DFT results

r2SCAN+rVV10 run on CO/GaN(10-10) with Ga–F capping on every top Ga and N–H capping on every top N, coverage 1.01 per nm², intact finished: q_ads (Bader, net) = 0.02 e, VL shift upon adsorption = -0.14 eV
ωB97M-V/SMD//B3LYP-D4 with no outer waters run on aqueous conversion of [TiCl(OH)(H2O)4]⁺ (octahedral, doublet) to [TiCl(OH)(H2O)3]⁺ (trigonal bipyramidal, doublet), balanced by liquid water (remark: not checked against measurements) finished: change in standard Gibbs free energy at 25 °C = 21.3 kJ mol⁻¹
HSE06 on r2SCAN geometries run on amorphous In-Ga-Zn oxide (In:Ga:Zn = 2:3:1), In atom (bonded to 5 O; 3.50 Å from the defect) at interstitial H (charge -1; as H on metal; nearest metals Ga at 1.9 Å, In at 1.9 Å, Ga at 3.0 Å, Ga at 3.2 Å and Ga at 3.3 Å) (remark: such values missed their lab check, which had only other elements; a learned potential made the glass; usually not the lowest form at this charge) finished: C_Q(¹¹⁵In) = -71 MHz
LAK ΔSCF on r2SCAN geometries run on amorphous Ga-Zn mixed oxide with a molar Ga-to-Zn ratio of 5:1, Ga atom (neighbours O at 1.86, 1.95, 1.98 and 2.25 Å; H at 1.55 Å; nearest metal Ga at 3.02 Å; 1.55 Å from the defect) at an O vacancy holding one H (charge -1; as H on metal; the missing O was bonded to 3 Ga; nearest metals Ga at 1.9 Å, Ga at 2.0 Å, Ga at 2.5 Å, Ga at 2.9 Å and Zn at 3.0 Å) (remark: not checked against measurements; a learned potential made the glass; metals trap two of the electrons; includes a lasting rearrangement of the glass; without the cell's charged background, about 0.2 eV higher per unit of positive charge) finished: core-electron binding energy shift ΔCEBE of Ga 2p from the Ga mean in the defect-free film = -0.16 eV
r2SCAN+rVV10 run on lone Pd adatom on TiN(111) with a complete NH adlayer where the next N atoms would sit (remark: an idealized termination) finished: shortest distance to an N atom at the transition state of the lowest-barrier hop = 2.17 Å, vertical distance above the clean surface's outermost atom at the saddle of the minimum-barrier hop = 0.40 Å, Bader charge at the saddle point of the lowest-barrier hop = 0.11 e, adatom local spin magnetic moment, magnitude, by Hirshfeld analysis at the saddle of the minimum-barrier hop = 0.00 μ_B
LAK with a full core hole on r2SCAN geometries run on amorphous phase of InGaZnO4 (3 K/ps quench), O atom (neighbours Ga at 1.96 Å (which has 4 O), In at 2.09 Å (5 O), In at 2.17 Å (5 O), Zn at 2.25 Å (5 O); 1.8 Å from the defect) at an O vacancy (charge +2; the missing O was bonded to 2 In and 1 Ga; nearest metals In at 2.0 Å, Ga at 2.1 Å, Ga at 2.5 Å, In at 2.7 Å and Ga at 3.3 Å), 1 eV broadening, energy scale calibrated to ZnO's measured peak (remark: such values missed their lab check; a learned potential made the glass) finished: oxygen K-edge photoabsorption onset (defined by σ reaching 0.25 Mb) = 531.83 eV, absorption-weighted mean photon energy ⟨E⟩ at the O K edge from 528 to 548 eV = 538.53 eV, O K-edge NEXAFS peak position (1st of 2) = 533.4 eV, energy position of oxygen K-edge XANES peak 2 of 2 = 541.3 eV
rev-vdW-DF2 run on amorphous SiO2 with 4.1 OH per nm², band of the Si-O stretch of OH bonded to Si (the lower in wavenumber of 2 such; one mode per cell) at the reacting site after the step O-H* + O-MoOCl3* → (O)2MoOCl2* + HCl (earlier: MoOCl4 binds at O-H and loses Cl as HCl), 1.5 nm² cell (remark: one small patch, and a learned potential made the glass; the product may have lower forms) finished: mean length of the bonds involved in the stretch = 1.642 Å
ωB97X-D3(BJ) run on oxidative addition PtCl2(CO)(g) + PH3(g) → PtH(PH2)Cl2(CO)(g) (remark: a species has a lower, rearranged form; the bond is only partly broken in the product) finished: interatomic distance of the former P–H bond in the product = 1.63 Å, Mayer bond order (MBO) of the cleaved P–H bond in the product = 0.53, new Pt–P bond length in the product = 2.41 Å, MBO of the newly formed Pt–P bond in the product = 0.59, new Pt–H bond length in the product = 1.67 Å, MBO of the newly formed Pt–H bond in the product = 0.43